Simulation summary

[r2SCANh] Ba2Sm2ZnNiMnFeO10 (P-4m2) (remark: 4f levels left out): theoretical band gap = 2.49 eV